DFT results

r2SCAN+rVV10 shifted to the HSE06 gap predicts that CsTm5Te8 (space group C2/m) has a static index of refraction (electronic only) of 2.73, an electronic dielectric constant of 7.43, a n(589 nm) of 3.18, a birefringence Δn at long wavelengths of 0.109, a Δn(589 nm) of 0.207 and an energy at which direct absorption first reaches 1 per micrometre of 1.88 eV.

r2SCAN+rVV10 shifted to the HSE06 gap gives Bi4HgSeS6 (space group C2/m) a static index of refraction (electronic only) of 3.48, an electronic dielectric constant of 12.1, a n(589 nm) of 4.47, a birefringence Δn at long wavelengths of 0.399, a Δn(589 nm) of 1.062 and an energy at which direct absorption first reaches 1 per micrometre of 1.78 eV.

r2SCAN shifted to the HSE06 gap predicts that Nd3CoAlS7 (space group P6_3) has a static index of refraction (electronic only) of 2.47, an electronic dielectric constant of 6.12, a n(589 nm) of 2.69, a birefringence Δn at long wavelengths of 0.069, a Δn(589 nm) of 0.323 and an energy at which direct absorption first reaches 1 per micrometre of 2.22 eV.

r2SCAN shifted to the HSE06 gap gives K2InPuO6 (space group Fm-3m) a static index of refraction (electronic only) of 2.24, an electronic dielectric constant of 5.00, a n(589 nm) of 2.43, an Abbe number of 5.9, an energy at which direct absorption first reaches 1 per micrometre of 2.87 eV and a theoretical offset of the absorption onset above the band gap of 0.10 eV.

r2SCAN shifted to the HSE06 gap predicts that sodium hexafluorogallate (Na3GaF6) (space group R-3) has a static index of refraction (electronic only) of 1.36, an electronic dielectric constant of 1.85, a n(589 nm) of 1.37, a birefringence Δn at long wavelengths of 0.003, a Δn(589 nm) of 0.003 and an Abbe number of 100.

r2SCAN shifted to the HSE06 gap predicts that Li3Er2ScSe6 (space group C2/m) has a static index of refraction (electronic only) of 2.51, an electronic dielectric constant of 6.28, a n(589 nm) of 2.70, a birefringence Δn at long wavelengths of 0.128, a Δn(589 nm) of 0.186 and an energy at which direct absorption first reaches 1 per micrometre of 3.20 eV.

r2SCAN+rVV10 shifted to the HSE06 gap predicts that BaMnSe2 (space group P2_1/c) has a static index of refraction (electronic only) of 2.32, an electronic dielectric constant of 5.40, a n(589 nm) of 2.46, a birefringence Δn at long wavelengths of 0.075, a Δn(589 nm) of 0.088 and an Abbe number of 12.

r2SCAN shifted to the HSE06 gap gives Na3Ag5Cl8 (space group R-3m) a static index of refraction (electronic only) of 1.86, an electronic dielectric constant of 3.48, a n(589 nm) of 1.90, a birefringence Δn at long wavelengths of 0.005, a Δn(589 nm) of 0.006 and an Abbe number of 33.

r2SCAN shifted to the HSE06 gap + spin-orbit coupling predicts that Rb5AuPoO2 (space group P4/mmm) has a static index of refraction (electronic only) of 1.89, an electronic dielectric constant of 3.58, a n(589 nm) of 2.02, a birefringence Δn at long wavelengths of 0.122, a Δn(589 nm) of 0.178 and an energy at which direct absorption first reaches 1 per micrometre of 2.59 eV.

r2SCAN shifted to the HSE06 gap gives CeGaSe2 (space group P2_1/m) a static index of refraction (electronic only) of 2.97, an electronic dielectric constant of 8.81, a n(589 nm) of 3.27, a birefringence Δn at long wavelengths of 0.189, a Δn(589 nm) of 0.314 and an energy at which direct absorption first reaches 1 per micrometre of 2.31 eV.

r2SCAN shifted to the HSE06 gap gives LiSrLaF6 (space group P3) a static index of refraction (electronic only) of 1.52, an electronic dielectric constant of 2.30, a n(589 nm) of 1.52, a birefringence Δn at long wavelengths of 0.002, a Δn(589 nm) of 0.002 and an Abbe number of 110.

r2SCAN shifted to the HSE06 gap gives AgRuF7 (space group P2_1/c) a static index of refraction (electronic only) of 1.96, an electronic dielectric constant of 3.83, a n(589 nm) of 2.19, a birefringence Δn at long wavelengths of 0.431, a Δn(589 nm) of 0.786 and an energy at which direct absorption first reaches 1 per micrometre of 2.68 eV.

r2SCAN+rVV10 shifted to the HSE06 gap predicts that C10H7F2N3O (space group P-1) has a static index of refraction (electronic only) of 1.75, an electronic dielectric constant of 3.06, a n(589 nm) of 1.79, a birefringence Δn at long wavelengths of 0.343, a Δn(589 nm) of 0.395 and an Abbe number of 22.

r2SCAN+rVV10 shifted to the HSE06 gap predicts that K3LaY2Se6 (space group C2/m) has a static index of refraction (electronic only) of 2.25, an electronic dielectric constant of 5.08, a n(589 nm) of 2.39, a birefringence Δn at long wavelengths of 0.119, a Δn(589 nm) of 0.161 and an Abbe number of 11.

r2SCAN+rVV10 shifted to the HSE06 gap gives C4H14Cl2N2Pd (space group P2_1/c) a static index of refraction (electronic only) of 1.70, an electronic dielectric constant of 2.87, a n(589 nm) of 1.72, a birefringence Δn at long wavelengths of 0.083, a Δn(589 nm) of 0.092 and an Abbe number of 35.

r2SCAN+rVV10 shifted to the HSE06 gap predicts that C36H12F4N4 (space group P-1) has a static index of refraction (electronic only) of 2.53, an electronic dielectric constant of 6.43, a n(589 nm) of 1.24, a birefringence Δn at long wavelengths of 0.820, a Δn(589 nm) of 2.564 and an energy at which direct absorption first reaches 1 per micrometre of 0.79 eV.

r2SCAN shifted to the HSE06 gap gives KZn2AsH2 (space group P2_1/m) a static index of refraction (electronic only) of 2.25, an electronic dielectric constant of 5.05, a n(589 nm) of 2.39, a birefringence Δn at long wavelengths of 0.146, a Δn(589 nm) of 0.180 and an Abbe number of 12.

In experiments on BeCl2 (phase not stated), the refractive index is 1.719 (293 K). r2SCAN shifted to the HSE06 gap predicts that β-beryllium dichloride has a static index of refraction (electronic only) of 1.66, an electronic dielectric constant of 2.77, a n(589 nm) of 1.68, a birefringence Δn at long wavelengths of 0.003, a Δn(589 nm) of 0.003 and an Abbe number of 57.

r2SCAN+U shifted to the HSE06 gap predicts that InU3O10 (space group P-1) has a static index of refraction (electronic only) of 2.07, an electronic dielectric constant of 4.27, a n(589 nm) of 2.13, a birefringence Δn at long wavelengths of 0.086, a Δn(589 nm) of 0.101 and an energy at which direct absorption first reaches 1 per micrometre of 2.76 eV.

r2SCAN+rVV10 shifted to the HSE06 gap gives CsAgPSe3 (space group P2_1/c) a static index of refraction (electronic only) of 2.36, an electronic dielectric constant of 5.56, a n(589 nm) of 2.52, a birefringence Δn at long wavelengths of 0.193, a Δn(589 nm) of 0.195 and an energy at which direct absorption first reaches 1 per micrometre of 2.79 eV.

r2SCAN+U shifted to the HSE06 gap predicts that Ag3UCl2F6 (space group C2/m) has a static index of refraction (electronic only) of 1.73, an electronic dielectric constant of 3.00, a n(589 nm) of 1.77, a birefringence Δn at long wavelengths of 0.101, a Δn(589 nm) of 0.112 and an Abbe number of 22.

r2SCAN shifted to the HSE06 gap predicts that RbIrO4 (space group C2/c) has a static index of refraction (electronic only) of 2.15, an electronic dielectric constant of 4.62, a n(589 nm) of 2.30, a birefringence Δn at long wavelengths of 0.433, a Δn(589 nm) of 0.505 and an energy at which direct absorption first reaches 1 per micrometre of 2.02 eV.

r2SCAN+U shifted to the HSE06 gap gives KBaUBr6 (space group P-31c) a static index of refraction (electronic only) of 1.72, an electronic dielectric constant of 2.95, a n(589 nm) of 1.76, a birefringence Δn at long wavelengths of 0.031, a Δn(589 nm) of 0.035 and an Abbe number of 20.

r2SCAN+rVV10 shifted to the HSE06 gap gives Sr2CaBiN (space group P4/mmm) a static index of refraction (electronic only) of 3.05, an electronic dielectric constant of 9.32, a n(589 nm) of 3.54, a birefringence Δn at long wavelengths of 0.194, a Δn(589 nm) of 0.127 and an energy at which direct absorption first reaches 1 per micrometre of 0.69 eV.